Calculated properties

When the band of the O-H stretch of hydrogen-bonded OH2 bonded to Al (the 3rd highest in wavenumber of 6 such; one mode per cell) on AlN(0001), with OH on three in four of the top Al atoms and H2O on the rest (1.0 nm² cell) is calculated with DFT-PBEsol (remark: the slab has an unscreened polarization field), the average bond length for the stretching mode is 1.030 angstrom. When the band of the antisymmetric C-H stretch of CH3 bonded to Si (2 modes per cell) at the reacting site before the step Cl* + SiMe3* → SiMe3Cl (earlier: SiMe3Cl dissociates at its bond to Cl) on pristine Ru(0001) slab (A_cell = 1.0 nm²) is calculated with rev-vdW-DF2, the average bond length for the stretching mode is 1.102 angstrom. When the band of the C-C stretch of CH3 bonded to C (mixed with the skeletal bend at Zn bonded to C and two O; one mode per cell) at the reacting site after the step O-H* + ZnEt2 → O-ZnEt* + C2H6 on hydroxylated m-HfO2(-111) with 2.3 terminal and 2.3 bridging OH groups per nm² (A_cell = 1.3 nm²) is calculated with DFT-PBEsol (remark: the product may have lower forms), the average bond length for the stretching mode is 1.530 angstrom. When the band of the O-Si stretch of SiH3 bonded to O (mixed with the antisymmetric deformation of SiH3 bonded to O; skeletal bend at Al bonded to six O; one mode per cell) at the reacting site after the step O-H* + SiH3(NSi2H6) → O-SiH3* + disilazane on α-Al2O3(0001) (hydroxylated, bridging OH: 15.3 nm⁻²) (A_cell = 1.4 nm²) is calculated with rev-vdW-DF2 (remark: the product may have lower forms), the average bond length for the stretching mode is 1.642 angstrom. When the band of the antisymmetric Si-C stretch of CH3 bonded to Si (mixed with the rock of CH3 bonded to Si; one mode per cell) at the reacting site after the step SiMe3(NMe2) → SiMe3* + NMe2* on bare Si(100), with buckled dimers (p(2×2)) (1.2 nm² cell) is calculated with r²SCAN+rVV10 (remark: the product may have lower forms), the average bond length for the stretching mode is 1.876 angstrom, the Cartesian harmonic force constant k coupling the two atoms along their bond is 13.7 eV/Å² and the contribution of the assigned motion to the band is 47 %. When the band of the symmetric Mo-N stretch of NH2 bonded to two Mo (mixed with the skeletal bend at Mo bonded to 10 Mo and N; one mode per cell) at the reacting site after the step NH3 → NH2* + H* (NH3 dissociates at a bond to H) on pristine Mo(110) slab (A_cell = 1.1 nm²) is calculated with r²SCAN+rVV10 (remark: the product may have lower forms), the average bond length for the stretching mode is 2.170 angstrom, the Cartesian harmonic force constant k coupling the two atoms along their bond is 7.6 eV/Å² and the contribution of the assigned motion to the band is 67 %. When the band of the symmetric N-C stretch of CH3 bonded to N (mixed with the rock of CH3 bonded to N; 2 modes per cell) at the reacting site after the step O-H* + HfCp(NMe2)3 → O-Hf(C5H5)(NMe2)2* + HNMe2 on low-cristobalite SiO2(101) (single-silanol coverage: 4.9 nm⁻²) (A_cell = 1.6 nm²) is calculated with r²SCAN+rVV10 (remark: the product may have lower forms), the average bond length for the stretching mode is 1.458 angstrom, the Cartesian harmonic force constant k coupling the two atoms along their bond is 19.3 eV/Å² and the contribution of the assigned motion to the band is 52 %. When the band of the antisymmetric N-H stretch of hydrogen-bonded NH2 bonded to Si (the higher in wavenumber of 2 such; one mode per cell) at the reacting site after the step N-MoF5* + N2H4 → N-MoF4(NHNH2)* + HF (earlier: MoF6 binds at N-H and loses F as HF; one surface proton had also moved) on β-Si3N4(0001) with 6.0 NH2 and 6.0 NH per nm² (1.5 nm² cell) is calculated with r²SCAN+rVV10 (remark: the product may have lower forms), the average bond length for the stretching mode is 1.006 angstrom, the Cartesian harmonic force constant k coupling the two atoms along their bond is 43.4 eV/Å² and the H-bond contact distance between H and N is 2.33 angstrom. We ran r²SCAN+rVV10 on the band of the Ge-O stretch of OH bonded to Ge (2 modes per cell) at the reacting site before the step O-H* + Hf(NEtMe)4 → O-Hf(NEtMe)3* + HNEtMe on OH/H-terminated Ge(100)-(2×1) (one of each per dimer, all OH on the same side of the dimer row) (A_cell = 1.3 nm²) and found that its average bond length for the stretching mode is 1.805 angstrom and its Cartesian harmonic force constant k coupling the two atoms along their bond is 18.8 eV/Å². When the band of the As-H stretch of AsH bonded to three Al (one mode per cell) at the reacting site after the step AsH2C(CH3)3(g) → AsHC(CH3)3* + H* (at two bonded surface atoms (bare Al and bare As)) on clean AlAs(110) (A_cell = 1.4 nm²) is calculated with rev-vdW-DF2 (remark: the product may have lower forms), the average bond length for the stretching mode is 1.527 angstrom. We ran r²SCAN+rVV10 on the band of the antisymmetric Si-H stretch of SiH3 bonded to Si (4 modes per cell) at the reacting site after the step Si2H6(g) → SiH3* + SiH3* (at the two atoms of one dimer (bare Si and bare Si)) on otherwise hydrogen-passivated Si0.5Ge0.5(001)-2×1 surface (A_cell = 2.5 nm²) (remark: the product may have lower forms) and found that its average bond length for the stretching mode is 1.486 angstrom and its Cartesian harmonic force constant k coupling the two atoms along their bond is 16.5 eV/Å². When the band of the Ta-O stretch of OH bonded to Ta (the higher in wavenumber of 2 such; 3 modes per cell) on amorphous Ta2O5 with 4.7 OH per nm² (1.3 nm² cell) is calculated with rev-vdW-DF2 (remark: one small patch, and a learned potential made the glass), the average bond length for the stretching mode is 1.911 angstrom.